Calculated properties

Ru(0001) (clean surface), C atom (bonded to H, 2 C and Hf, and to Ru of the surface; one of 5 alike) of intact adsorbed HfCp2Me2, adsorbed at a surface density of 0.99 × 10¹⁴ per cm² | r2SCAN ΔSCF on r2SCAN+rVV10 geometries (remark: not checked against measurements; at best metastable, as a reacted form is lower) | core-level C 1s binding-energy shift (relative to C bonded to H, 2 C and Hf in gaseous HfCp2Me2, after adding the adsorbate-free surface's work function) -0.28 eV | initial-state part of the C 1s shift (relative to C bonded to H, 2 C and Hf in gaseous HfCp2Me2, after adding the adsorbate-free surface's work function) 2.31 eV | final-state (screening) part of the C 1s shift (relative to C bonded to H, 2 C and Hf in gaseous HfCp2Me2, after adding the adsorbate-free surface's work function) -2.59 eV
α-cristobalite SiO2 (101) with silanol number α_OH = 4.9 nm⁻² (single silanols), C atom (in C2H6Ga; bonded to 3 H and Ga; one of 2 alike) of the adsorbed product of the step O-H* + GaMe3 → O-GaMe2* + CH4, adsorbed at a surface density of 0.61 × 10¹⁴ per cm² | HSE06 ΔSCF on r2SCAN+rVV10 geometries (remark: not checked against measurements; the product may have lower forms) | C 1s core-level shift relative to C bonded to 3 H and Ga in gas-phase GaMe3 -0.32 eV
bare Si(100) in the p(2×2) buckled-dimer reconstruction, C atom (bonded to O and Mo; C-O 1.14 Å, C-Mo 2.11 Å; one of 2 alike) of intact adsorbed Mo(CO)6, adsorbed at a surface density of 0.85 × 10¹⁴ per cm² | HSE06 ΔSCF on r2SCAN+rVV10 geometries (remark: not checked against measurements; at best metastable, as a reacted form is lower; less sure, as electrons probably drifted into a level that the hole pulls down) | core-level C 1s binding-energy shift (relative to C bonded to O and Mo in gaseous hexacarbonylmolybdenum) -0.92 eV
O/TiN(111) (1 ML in bulk-continuation N sites, 1/3 of the O present as OH), C atom (bonded to 2 H, C and Al; one of 3 alike) of intact adsorbed AlEt3, adsorbed at a surface density of 1.08 × 10¹⁴ per cm² | RPBE ΔSCF on r2SCAN+rVV10 geometries (remark: not checked against measurements; an idealized termination; the hole is probably overscreened in this small cell) | core-level C 1s binding-energy shift (relative to C bonded to 2 H, C and Al in gaseous AlEt3, after adding the adsorbate-free surface's work function) -2.30 eV
hydroxylated m-HfO2(-111) with terminal and bridging OH coverages of 2.3 and 2.3 nm⁻², C atom (in C5H6HfO; bonded to H, 2 C and Hf; one of 5 alike) of the adsorbed product of the step (O)2Hf(C5H5)(NMe2)* + H2O → (O)2Hf(C5H5)(OH)* + HNMe2 (earlier: HfCp(NMe2)3 binds at O-H and loses NMe2 as HNMe2, then the grafted group loses NMe2 as HNMe2 to another O-H), adsorbed at a surface density of 0.76 × 10¹⁴ per cm² | HSE06 ΔSCF on r2SCAN+rVV10 geometries (remark: not checked against measurements; the product may have lower forms) | C 1s binding energy shift relative to C bonded to H, 2 C and Hf in gas-phase HfCp(NMe2)3 -0.15 eV
SiO2 on 4H-SiC(1-100), C atom (bonded to 1 O at 1.53 Å and 3 Si at 1.89 to 1.92 Å; 2.2 Å from the defect's centre; 1.1 Å into the 4H-SiC from the interface) at interstitial H (charge +1; 0.5 Å into the amorphous SiO2 from the interface) in a stack | HSE06 ΔSCF (remark: atoms' shifts narrowly missed their lab check; one small model of the interface) | C 1s core-level shift (CLS) referenced to the average binding energy inside the 4H-SiC with the defect absent 2.72 eV
Mo(110)-(2×1) with 0.5 ML of O in threefold hollow sites, C atom (in C5HF6O2; bonded to H and 2 C) of reacted hexafluoroacetylacetone (enol) (split into C5HF6O2 (on Mo) and H (on O)), adsorbed at a surface density of 0.89 × 10¹⁴ per cm² | r2SCAN ΔSCF on r2SCAN+rVV10 geometries (remark: not checked against measurements; other products may be lower) | core-level C 1s binding-energy shift (relative to C bonded to H and 2 C in gaseous Hhfac, after adding the adsorbate-free surface's work function) -2.52 eV | initial-state part of the C 1s shift (relative to C bonded to H and 2 C in gaseous Hhfac, after adding the adsorbate-free surface's work function) 0.23 eV | final-state (screening) part of the C 1s shift (relative to C bonded to H and 2 C in gaseous Hhfac, after adding the adsorbate-free surface's work function) -2.75 eV
hydroxylated α-Al2O3(0001) surface with 15.3 bridging OH groups per nm², C atom (in C4H10AlO; bonded to 3 H and Al) of the adsorbed product of the step O-H* + AlMe2(OiPr) → O-AlMe(OiPr)* + CH4, adsorbed at a surface density of 0.73 × 10¹⁴ per cm² | HSE06 ΔSCF on r2SCAN+rVV10 geometries (remark: not checked against measurements; the product may have lower forms) | C 1s CLS (reference: C bonded to 3 H and Al in AlMe2(OiPr) gas) -2.11 eV
Ir(111) slab with a p(2×2) array of O adatoms in threefold fcc positions (¼ monolayer), C atom (bonded to 3 H and N; C-N 1.36 Å; one of 2 alike) of intact adsorbed HfCp(NMe2)3, adsorbed at a surface density of 0.98 × 10¹⁴ per cm² | r2SCAN ΔSCF on r2SCAN+rVV10 geometries (remark: not checked against measurements) | ΔBE(C 1s) vs. C bonded to 3 H and N in HfCp(NMe2)3(g) (adsorbate-free surface work function added) -0.49 eV | initial-state part of the C 1s shift (relative to C bonded to 3 H and N in gaseous HfCp(NMe2)3, after adding the adsorbate-free surface's work function) 2.54 eV | final-state (screening) part of the C 1s shift (relative to C bonded to 3 H and N in gaseous HfCp(NMe2)3, after adding the adsorbate-free surface's work function) -3.03 eV
clean RuAl(110), C atom (bonded to 2 H and 2 C; one of 2 alike) of intact adsorbed BuSH, adsorbed at a surface density of 1.00 × 10¹⁴ per cm² | PBEsol ΔSCF on r2SCAN+rVV10 geometries (remark: not checked against measurements; at best metastable, as a reacted form is lower; the hole is probably overscreened in this small cell; a charge-transfer final state, so the main line may lie higher) | core-level C 1s binding-energy shift (relative to C bonded to 2 H and 2 C in gaseous BuSH, 1.52 and 1.53 Å from its heavy neighbours, after adding the adsorbate-free surface's work function) -0.56 eV